Simulation summary

CAN-type SiO2 at 445 K and 3 bar, 10% SF6 in N2, emptied to 0.02 bar; the DFT code (rVV10); swing capacity: 0.211 mmol/g; share released: 19.4 %